r2SCAN+rVV10 run on YBiTe (space group I4/mmm) finished: bulk elastic modulus = 63 GPa
r2SCAN+rVV10 run on BaGeAs2 (space group I-42d) finished: dE_g/dP = -47.1 meV/GPa, theoretical band-gap deformation potential dE_g/d ln V = 1.98 eV, theoretical hydrostatic deformation potential of the lowest direct gap (dE/d ln V) = 5.16 eV, bulk modulus −V(∂P/∂V) = 42.1 GPa
r²SCAN run on Ag5In2Sn2 (space group P-1) finished: ρλ figure of merit along the worst transport axis = 21.3 ×10⁻¹⁶ Ω m²
r²SCAN run on BaPdSc2Se4 (space group Cmcm) finished: electron effective mass = 1.10 m_e
r²SCAN run on Sc7Au2Te2 (space group Imm2) finished: ρλ figure of merit along the worst transport axis = 254 ×10⁻¹⁶ Ω m²
r2SCAN+U run on NiMn15O32 (space group R-3m) finished: electron effective mass mn* (density of states) = 2.0 m_e, effective density of states for electrons at T = 300 K = 7.2e+19 per cm³, energy distance to the next-lowest conduction band with the same spin orientation = 0.00 eV, energy of the opposite-spin conduction band minimum above the CBM = 0.19 eV, mh = 8.7 m_e, mdh* = 15 m_e
r²SCAN run on PdIrTeO6 (space group P-31c) finished: g(EF) = 0.34 per eV per atom
r²SCAN run on KNa4SbO5 (space group C2/m) finished: VB1–VB2 splitting = 0.10 eV
r²SCAN run on La2Zn2Si (space group C2/m) finished: real part of the dielectric constant at a wavelength of 633 nm = 1.9, imaginary part of the dielectric constant at a wavelength of 633 nm = 19
r²SCAN run on TiZnAl (space group Imma) finished: EFG Vzz (Ti) = 0.63 ×10²¹ V/m², asymmetry parameter of the electric field gradient at Ti = 0.30, magnitude of CQ(Ti) = 3.75 MHz, highest NQR transition frequency for Ti = 0.796 MHz, EFG Vzz (Zn) = 1.24 ×10²¹ V/m², asymmetry parameter of the electric field gradient at Zn = 0.54
r²SCAN run on ScTa2B6 (space group P6/mmm) finished: reflectivity at 450 nm = 48 %, reflectivity at 550 nm = 51 %, reflectivity at 633 nm = 53 %, reflectivity at 650 nm = 54 %
r2SCAN+rVV10 run on Sr4Fe3IrSi4 (space group Pm) finished: largest sphere-integrated spin magnetic moment = 2.45 μ_B